Calculated properties

crystal	space group	system	method	remark	(+/0) level relative to the valence band maximum [eV]	(+/0) level's depth below the conduction band minimum [eV]
wurtzite GaN	P63mc, no. 186	H_i-N_i associate, net spin 1 μB at charge +1 and 0 μB at charge 0	HISS	this method missed its lab check	2.11	1.95